Calculated properties

compound & symmetry & case & theory & remark & result \\
\hline
AlEt3 adsorbed on W(110), with half a layer of O in threefold hollows (2×1) & - & 0.88 intact molecules per nm² & r2SCAN+rVV10 & at best metastable, as a reacted form is lower in r2SCAN+rVV10 & deformation energy of the substrate 0.50 eV; distortion energy of the adsorbate, E_dist,ads 1.09 eV; adsorbate-surface interaction energy E_int at the adsorbed geometry -3.16 eV; dispersion component of the adsorption energy from the nonlocal correlation functional -0.76 eV \\
hydroxylated (1-102) surface of α-Al2O3 at OH coverages of 4.1 nm⁻² (terminal) and 4.1 nm⁻² (bridging) & - & band of the bend of OH bonded to three Al (the 3rd highest in wavenumber of 4 such; one mode per cell) at the reacting site after the step O-H* + HfCl4 → O-HfCl3* + HCl, computational cell 1.2 nm² in area & GGA-PBEsol & such values missed their lab check in r2SCAN+rVV10; the product may have lower forms & harmonic frequency 907 cm-1 \\
hafnium(III) nitride (HfN) & Fm-3m, no. 225 & niobium at an interstitial site (Nb(i)) & r²SCAN & not checked against measurements & solution energy of Nb relative to bulk Nb 11.19 eV \\
the reaction WCl6* → WCl5* + Cl* on Si-terminated tetragonal WSi2(112) precovered with 3.2 N(CH3)2 per nm² & - & 1.24 nm² cell & r2SCAN+rVV10//rev-vdW-DF2 & the same calculation in rev-vdW-DF2 missed its lab check on clean surfaces' barriers; any barrier to entering the layer is left out & Ea,app (from the gas-phase reactant) -2.60 eV \\
a Ga vacancy near the interface of SiO2 on the polar faces of Al0.25Ga0.75N & - & 0.8 Å into the Al0.25Ga0.75N from interface 1, the metal face, (0001), of Al0.25Ga0.75N against SiO2, at a site bonded to 3 N + 1 O & HISS & one site in one model; shallow levels aren't counted; the defect moves or rebonds away from this site; includes a wider rearrangement of the stack & stable defect charge at EF − EV = 0, with EV that of Al0.25Ga0.75N 4 e; lowest-energy charge state with the Fermi level at the Al0.25Ga0.75N CBM -3 e \\
isolated Pd adatom on fully H-terminated diamond(111), one H per top C atom & - & - & r2SCAN+rVV10 & this method missed its lab check on barriers & hopping barrier along the easiest diffusion direction 0.051 eV \\
dissociation of adsorbed Al(CH3)2Cp into adsorbed Al(CH3)Cp and adsorbed CH3 on Al/Ir-terminated IrAl(110) & - & - & r2SCAN+rVV10//rev-vdW-DF2 & the same calculation in rev-vdW-DF2 missed its lab check; an adsorbate's ring lies on the surface, and has nearly left its metal; close to its periodic image, so may depend on the cell's size & activation energy from the adsorbed reactant 0.25 eV \\
amorphous Si3N4 with 4.3 NH2 and 4.3 NH per nm² & - & reaction NH2* + H2O2 → OOH* + NH3 (surface group's replacement), 1.16 nm² cell & transition-state theory on RPBE//r2SCAN+rVV10 & not checked against measurements; its edge-sharing tetrahedra may be unusually reactive; one patch of a glass that a learned potential made & log10(k/s⁻¹) from the adsorbed state at 400 °C 2.6 \\